Simulation summary

When the AgCu3(001) surface (Imma, #74) (7.4 Å film) is calculated with HSE06 hybrid DFT (remark: doubtful), the density of states within about 0.2 eV of the Fermi level is 0.294 states/eV per atom.

We ran DFT-LDA on the MnIr2Al4(0001) surface (R-3m, #166) (20.1 Å film) and found that its density of states within about 0.2 eV of the Fermi level is 0.479 states/eV per atom, its spin polarisation near the Fermi level is -39.48 % and its largest spin moment on one atom is 2.939 μB.

We ran HSE06 hybrid DFT on the AgAl5(10-10) surface (P-3m1, #164) (9.9 Å film) and found that its density of states within about 0.2 eV of the Fermi level is 0.388 states/eV per atom.

When LaFeCoB2 (I-4m2) is calculated with OFR2, the density of states within about 0.2 eV of the Fermi level is 0.415 states/eV per atom.